When near-interface V_O, SiO₂ on the polar faces of GaN (3.0 Å into the amorphous SiO2 from interface 1, the Ga face, (0001), of GaN against SiO2, total charge +1, reaction: Si-H-Si → Si-Si + H on a nearby anion) is calculated with DFT (r2SCAN) (remark: one path at one site in one model; not checked against measurements), the forward barrier is 2.24 eV.